First-principles data

rev-vdW-DF2 run on SiO2(101) (α-cristobalite, 4.9 NH2/nm²), band of the symmetric N-H stretch of NH2 bonded to Si (2 modes per cell) at the reacting site after the step N-H* + HfCl4 → N-HfCl3* + HCl, 1.6 nm² cell (remark: one of several forms of this termination; the product may have lower forms) finished: mean bond length ⟨r⟩ of the stretching bonds = 1.024 angstrom